Within HSE06, UCu2Ge2 (I4/mmm) is found to have a net spin moment of 0.56 Bohr magnetons per atom. In the lab, UCu2Ge2 (I4/mmm) shows a saturation moment per atom of 0.176 μB.